hydroxylated (-111)-oriented monoclinic HfO<sub>2</sub> surface with 2.3 × 10¹⁴ terminal and 2.3 × 10¹⁴ bridging OH per cm², band of the bend of OH bonded to two Hf (the higher in wavenumber of 2 such; 3 modes per cell) at the reacting site before the step O-H* + TaCl5 → O-TaCl4* + HCl, computational cell 1.3 nm² in area by r²SCAN+rVV10 (remark: such values missed their lab check in r2SCAN+rVV10) -> mean harmonic wavenumber weighted by IR intensity 1082 cm⁻¹, ν̃_harm with H replaced by ²H 784 cm⁻¹
bare rutile-type SnO<sub>2</sub>(110), band of the antisymmetric Sn-O stretch of O bonded to Hf and three Sn (the higher in wavenumber of 2 such; one mode per cell) at the reacting site after the step HfCl4 → HfCl3* + Cl*, computational cell 1.3 nm² in area by DFT-PBEsol (remark: such values missed their lab check in r2SCAN+rVV10; the product may have lower forms; less sure, as it couples to atoms that were held) -> vibrational frequency in the harmonic approximation 586 cm⁻¹
fluorinated hexagonal La2O3(0001), with 15.0 F per nm², band of the antisymmetric La-O stretch of O bonded to three La (one mode per cell), computational cell 1.2 nm² in area by rev-vdW-DF2 (remark: such values missed their lab check in r2SCAN+rVV10; one of several forms of this termination) -> vibrational frequency in the harmonic approximation 475 cm⁻¹
a-SiO<sub>2</sub> (4.1 OH/nm²), band of the bend of OH bonded to Si (the higher in wavenumber of 2 such; one mode per cell) at the reacting site before the step O-H* + SiMe3Cl → O-SiMe3* + HCl, computational cell 1.5 nm² in area by rev-vdW-DF2 (remark: such values missed their lab check in r2SCAN+rVV10; one small patch, and a learned potential made the glass) -> vibrational frequency in the harmonic approximation 1077 cm⁻¹
Mo(110)-(2×1)-O with O in threefold hollows at half-monolayer coverage, band of the in-plane vibration of H bonded to three Mo (the lower in wavenumber of 2 such; one mode per cell) at the reacting site after the step H2O → OH* + H* (H2O dissociates at a bond to H), computational cell 1.1 nm² in area by rev-vdW-DF2 (remark: such values missed their lab check in r2SCAN+rVV10; the product may have lower forms) -> vibrational frequency in the harmonic approximation 589 cm⁻¹
c-indium(III) oxide, F–Si complex (F<sub>O</sub>–Si<sub>In</sub>), charge +2, C1 symmetry, local vibrational mode: the 5th highest of 5, in a phonon gap by DFT-r2SCAN (remark: its lab check passed, but had no case like this; may lie within the host's longitudinal optical band) -> vibrational frequency in the harmonic approximation 270 cm⁻¹, wavenumber ν̃ in the harmonic approximation (Si-30 replacing Si-28 on the defect's Si site) 269 cm⁻¹
wurtzite GaN (P63mc), Mn on Ga's site next to P on N's site, charge 0, C3v symmetry, local vibrational mode: the 2nd highest of 2, 2-fold degenerate, in a phonon gap by PBEsol at r²SCAN's lattice (remark: its lab check passed, but had no case like this) -> vibrational frequency in the harmonic approximation 425 cm⁻¹
C (carbon) (Fd-3m, #227), S–H complex (S<sub>C</sub>–H<sub>i</sub>), charge 0, Cs symmetry, local vibrational mode: the 2nd highest of 3, a bend or wag of H across its bond to S by DFT-r2SCAN -> vibrational frequency in the harmonic approximation 2019 cm⁻¹, wavenumber ν̃ in the harmonic approximation for ²H on the defect's H site 1476 cm⁻¹
Ir(111) (clean), band of the bend of CH bonded to two C and Pt (mixed with the C-C stretch of CH bonded to two C and Pt; the highest in wavenumber of 4 such; one mode per cell) at the reacting site after the step Pt(MeCp)Me3 → C9H15Pt* + H* (Pt(MeCp)Me3 dissociates at a C-H bond of the ring's methyl), computational cell 1.0 nm² in area by r²SCAN+rVV10 (remark: such values missed their lab check in r2SCAN+rVV10; the product may have lower forms) -> vibrational frequency in the harmonic approximation 1352 cm⁻¹, ν̃_harm with H replaced by ²H 1224 cm⁻¹
hydroxylated (-111)-oriented monoclinic ZrO<sub>2</sub> surface with 4.5 × 10¹⁴ bridging OH/cm², band of the O-H stretch of hydrogen-bonded OH bonded to two Zr (one mode per cell) at the reacting site before the step O-H* + O-HfCl3* → (O)2HfCl2* + HCl (earlier: HfCl4 binds at O-H and loses Cl as HCl), computational cell 1.3 nm² in area by rev-vdW-DF2 (remark: such values missed their lab check in r2SCAN+rVV10) -> vibrational frequency in the harmonic approximation 3488 cm⁻¹
β-Si3N4(0001) with 6.0 NH2 and 6.0 NH per nm², band of the symmetric C-H stretch of CH3 bonded to C (6 modes per cell) at the reacting site after the step N-H* + Mo(NtBu)2(NMe2)2 → N-Mo(NtBu)2(NMe2)* + HNMe2, 1.5 nm² cell by DFT-PBEsol (remark: such values missed their lab check in r2SCAN+rVV10; the product may have lower forms) -> mean harmonic wavenumber weighted by IR intensity 2945 cm⁻¹
a-InGaZnO<sub>4</sub> (6.9 OH/nm²), band of the O-H stretch of OH bonded to Ga and In (one mode per cell) at the reacting site before the step O-H* + Si2Cl6 → O-Si(SiCl3)Cl2* + HCl (SiCl3 = trichlorosilyl), computational cell 1.2 nm² in area by r²SCAN+rVV10 (remark: such values missed their lab check in r2SCAN+rVV10; one small patch, and a learned potential made the glass) -> vibrational frequency in the harmonic approximation 3772 cm⁻¹, 0→1 transition wavenumber (Morse oscillator estimate) 3586 cm⁻¹, ν̃_harm with H replaced by ²H 2746 cm⁻¹
Ru(0001)-(2×2)-O (hcp hollow, 1/4 ML), band of the bend of CH bonded to two C and Pt (mixed with the C-C stretch of CH bonded to two C and Pt; the highest in wavenumber of 7 such; one mode per cell) at the reacting site after the step Pt(MeCp)Me3 → Pt(MeCp)Me2* + Me*, computational cell 1.0 nm² in area by rev-vdW-DF2 (remark: such values missed their lab check in r2SCAN+rVV10; the product may have lower forms) -> vibrational frequency in the harmonic approximation 1373 cm⁻¹
Si (001) (2×1 phase, Cl-capped elsewhere), band of the Si-Si stretch of SiH bonded to two Cl and Si (mixed with the motion of the slab's own bonds; symmetric Si-Cl stretch of Cl bonded to Si; one mode per cell) at the reacting site after the step SiHCl3(g) → SiHCl2* + Cl* (at the two atoms of one dimer (bare Si and bare Si)), computational cell 2.4 nm² in area by r²SCAN+rVV10 (remark: the product may have lower forms; less sure, as it couples to atoms that were held) -> vibrational frequency in the harmonic approximation 431 cm⁻¹, ν̃_harm with H replaced by ²H 427 cm⁻¹
HfSiO<sub>4</sub> (hafnium silicate) (I4<sub>1</sub>/amd, #141), Al–vacancy complex (Al<sub>Si</sub>–V<sub>O</sub>), charge 0, Cs symmetry, local vibrational mode: the 2nd highest of 2, mainly a stretch of O-Al, in a phonon gap by PBEsol at r²SCAN's lattice (remark: its lab check passed, but had no case like this) -> vibrational frequency in the harmonic approximation 804 cm⁻¹
CuAu-I ordered InGaAs<sub>2</sub>, Be–Si complex (Be<sub>Ga</sub>–Si<sub>In</sub>), In and Ga in alternate (001) planes (the real alloy is mostly random), charge 0, C1 symmetry, local vibrational mode: the 3rd highest of 6, shared by the defect's Be and Si by HSE06 at r²SCAN's lattice -> harmonic wavenumber for a supercell of 64 lattice sites with single-k-point sampling 375 cm⁻¹
2H-molybdenum disulphide (P6<sub>3</sub>/mmc, #194), O–P complex (O<sub>S</sub>–P<sub>S</sub>), 2H polytype, at the measured lattice, charge -1, C3v symmetry, local vibrational mode: the highest of 3 by DFT-PBEsol -> vibrational frequency in the harmonic approximation 539 cm⁻¹
zinc-blende GaSb (F-43m), Si on Sb's site next to a vacancy of Sb, charge +2, Cs symmetry, local vibrational mode: the 3rd highest of 3, mainly a stretch of Ga-Si by DFT-r2SCAN -> vibrational frequency in the harmonic approximation 319 cm⁻¹, harmonic wavenumber for a supercell of 64 lattice sites with single-k-point sampling 320 cm⁻¹, wavenumber ν̃ in the harmonic approximation (Si-30 replacing Si-28 on the defect's Si site) 311 cm⁻¹
AlN(10-10), with one NH2 on each top Al and one H on each top N, band of the Al-N stretch of NH bonded to Al and Mo (mixed with the Mo-N stretch of NH bonded to Al and Mo; one mode per cell) at the reacting site after the step N-H* + MoO2Cl2 → N-MoO2Cl* + HCl, 0.9 nm² cell by r²SCAN+rVV10 (remark: the product may have lower forms) -> vibrational frequency in the harmonic approximation 813 cm⁻¹
Rh(111) (clean), band of the symmetric Rh-F stretch of F bonded to three Rh (one mode per cell) at the reacting site before the step F* + H* → HF (earlier: HF dissociates at a bond to H), computational cell 1.0 nm² in area by r²SCAN+rVV10 (remark: such values missed their lab check in r2SCAN+rVV10) -> vibrational frequency in the harmonic approximation 366 cm⁻¹, ν̃_harm with H replaced by ²H 366 cm⁻¹
zinc-blende indium phosphide, Mg–O complex (Mg<sub>In</sub>–O<sub>P</sub>), charge 0, C3v symmetry, local vibrational mode: the highest of 4, shared by the defect's Mg and O by RPBE at r²SCAN's lattice (remark: may lie within the host's longitudinal optical band) -> harmonic wavenumber for a supercell of 64 lattice sites with single-k-point sampling 373 cm⁻¹
hydroxyl-covered α-Al<sub>2</sub>O<sub>3</sub>(1-102) with terminal OH at 4.1/nm² and bridge-bonded OH at 4.1/nm², band of the antisymmetric Si-C stretch of CH3 bonded to Si (mixed with the rock of CH3 bonded to Si; one mode per cell) at the reacting site after the step O-H* + SiMe3(NMe2) → O-SiMe3* + HNMe2, computational cell 1.2 nm² in area by DFT-PBEsol (remark: such values missed their lab check in r2SCAN+rVV10; the product may have lower forms) -> vibrational frequency in the harmonic approximation 668 cm⁻¹
wurtzite zinc oxide, Cu–Li complex (Cu<sub>Zn</sub>–Li<sub>i</sub>), charge 0, Cs symmetry, local vibrational mode: the 3rd highest of 7 by PBEsol at r²SCAN's lattice (remark: its lab check passed, but had no case like this) -> vibrational frequency in the harmonic approximation 617 cm⁻¹
β-gallium(III) oxide (C2/m, #12), Li in an interstitial position (Li<sub>i</sub>), charge +1, Cs symmetry, local vibrational mode: the only one, mainly a stretch of O-Li by PBEsol at r²SCAN's lattice (remark: its lab check passed, but had no case like this) -> vibrational frequency in the harmonic approximation 843 cm⁻¹
4H-silicon carbide, B–B complex (B<sub>C</sub>–B<sub>Si</sub>), 4H polytype, charge 0, Cs symmetry, local vibrational mode: the 2nd highest of 2, mostly of atoms other than the defect's B and B, in a phonon gap by HSE06 at r²SCAN's lattice (remark: its lab check passed, but had no case like this) -> vibrational frequency in the harmonic approximation 671 cm⁻¹